{"formula": "BP (boron phosphide)", "sg": "P63/mmc", "case": "ultrathin sheet, 2 layers", "xc": "HSE06", "computed band-gap energy [eV]": 0.92, "expt.": "bulk BP (adamantine, F-43m): band gap = 2.0 eV (300 K)"}
{"formula": "LiAg3", "sg": "I4/mmm", "xc": "PBE+D4", "computed band-gap energy [eV]": 0.00}
{"formula": "MoPO5", "sg": "P4/n", "xc": "r2SCAN", "computed band-gap energy [eV]": 1.15}
{"formula": "B1 gallium nitride", "xc": "GW (G0W0@PBE)", "computed band-gap energy [eV]": 1.55, "expt.": "GaN (P63mc): band gap = 3.44 eV (direct)"}
{"formula": "Pb5S3Te2", "sg": "R-3m", "xc": "LDA", "computed band-gap energy [eV]": 0.39}
{"formula": "SiGe", "sg": "Imm2", "case": "(010) surface, 3.9 Å film, hydrogen-capped", "xc": "HSE06@PBE", "computed band-gap energy [eV]": 2.75, "expt.": "Si0.5Ge0.5 (alloy, amorphous): optical gap = 1.43 eV (film, hydrogenated a-Si,Ge:H, about 50 at.% Ge, magnetron sputtered, Tauc plot)"}
{"formula": "HfSn2Se6", "sg": "C2/m", "case": "ultrathin sheet, 1 layer", "xc": "PBE+D3(BJ)", "computed band-gap energy [eV]": 0.33}
{"formula": "Co2Ni3CuAl6", "sg": "Pmm2", "xc": "PBEsol", "computed band-gap energy [eV]": 0.00}